Simulation summary

1. Ba2PdPt3Al4 (P-4m2): DFT-r2SCAN C_abs/V of a small sphere in water (400–700 nm) 31 μm²/μm³, C_abs/V of a small sphere in water (700–1350 nm) 5.0 μm²/μm³
2. LiCuAu2 (P4/mmm): DFT-r2SCAN E_f -0.3 eV/atom
3. Ca2Pd3As2 (C2/m): DFT-r2SCAN colour parameter L* 72, a* 4, b* (CIELAB color) 4, CIELAB chroma 6
4. Zr2TiNiIr2Al3 (Amm2): DFT-r2SCAN unscreened Drude plasma frequency ħω_p 1.86 eV, lowest bare plasma energy over all polarisations 0.88 eV, lowest plasmon frequency 16.95 eV, solar energy absorption of an opaque layer 43 %, visible light transmittance of a 10 nm film 20 %, hyperbolic spectral bandwidth Δ(ħω) 0.00 eV